Calculated properties

Q: What does r²SCAN+D3(BJ) give for Ba substituting for Rb in Cs2RbAlCl6 [Fm-3m] (1 in 4)?
A: The substitutional energy is 1.19 eV.

Task: estimate the PET-OMat-S (machine-learned potential) result for C substituting for S (2-fold site) in stibnite Sb2S3 [Pnma] (1 in 24) (remark: doubtful: it includes the strain energy of another functional's geometry).
Answer: substitutional energy 4.55 eV

Q: What does SOGGA11 give for Br(Te) (next to 3 In) in monoclinic ordered In0.75Ga0.25Te0.25Se0.75 [#8] (substitution level 1/6) (remark: doubtful: it includes the strain energy of another functional's geometry)?
A: The substitutional energy is 0.62 eV.

Q: What does DFT (r2SCAN) give for Ni substituting for Pt in Ir2Pt [I4/mmm] (1 in 9)?
A: The substitutional energy is -0.09 eV.

Task: estimate the MACE-MPA-0 (machine-learned potential) result for Sc(Ta) (3-fold site) in Ta3AlC2 MAX phase (substitution level 1/24).
Answer: substitutional energy -0.19 eV

Task: estimate the DFT (PBEsol) result for Au(Ag) in trigonal Ag1 Cu2 [#164] (substitution level 1/9).
Answer: substitutional energy -0.29 eV

Q: What does AM05 give for W(Zn) in LiNbO3-type ZnSnO3 (substitution level 1/8) (remark: doubtful: it includes the strain energy of another functional's geometry)?
A: The substitutional energy is 2.42 eV.

Q: What does SevenNet-0 (machine-learned potential) give for Te substituting for S (site 2 of 2) in a sheet of HfS2Br2 (1 in 12)?
A: The substitutional energy is 0.41 eV.

Q: What does hybrid DFT (HSE06) give for B(C) (next to 3 V and 3 Zr) in trigonal C2 In2 V1 Zr3 [#156] (substitution level 1/8) (remark: doubtful: it includes the strain energy of another functional's geometry)?
A: The substitutional energy is -0.09 eV.

Task: estimate the vdW-DF-C09 result for Cl(Se) (site 1 of 3) in rhombohedral ordered Hg0.25Zn0.75S0.625Se0.375 [#160] (substitution level 1/9) (remark: doubtful: it includes the strain energy of another functional's geometry).
Answer: substitutional energy 0.66 eV

Q: What does DFT (PBEsol) give for Ti(Mg) in normal spinel MgAl2O4 (substitution level 1/8)?
A: The substitutional energy is 2.95 eV.

Task: estimate the BEEF-vdW result for Se(O) in infinite-layer BaCuO2 (substitution level 1/16) (remark: doubtful: it includes the strain energy of another functional's geometry).
Answer: substitutional energy 2.96 eV

Q: What does DFT (r2SCAN) give for In substituting for Au in CaAuZn3 [C2/c] (1 in 6)?
A: The substitutional energy is 0.83 eV.

Task: estimate the r²SCAN+rVV10 result for Ga substituting for Zn in ZnIn2Se4 [I41/amd] (1 in 4).
Answer: substitutional energy 0.83 eV

Q: What does DFT (PBEsol) give for Y substituting for Sc (site 2 of 2) in ScAl2N3 [Cm] (1 in 6)?
A: The substitutional energy is 1.02 eV.

Task: estimate the r²SCAN+rVV10 result for C(N) in rhombohedral As3 H4 Mn1 N1 S6 [#146] (substitution level 1/4) (remark: doubtful: it includes the strain energy of another functional's geometry).
Answer: substitutional energy 2.07 eV